## KClF6 in R-3m, +0.8% biaxial strain in the (11-20) plane
HSE06 results
lattice parameter a: 5.450 Å
lattice constant c: 14.99 Å
ρ: 2.453 g/cm^3
mean nearest-neighbor separation: 1.933 Å
distance from potassium to the closest atom in its first coordination shell: 3.068 Å
longest K–X distance (X = first-shell neighbor): 3.101 Å

## C6H8Cl2N2Ni in P2/c, at 3 GPa
r2SCAN+rVV10 results
lattice parameter a: 6.448 Å
b: 9.932 Å
lattice constant c: 6.333 Å
ρ: 2.184 g/cm^3
mean nearest-neighbor separation: 1.252 Å
distance from chlorine to the closest atom in its first coordination shell: 2.166 Å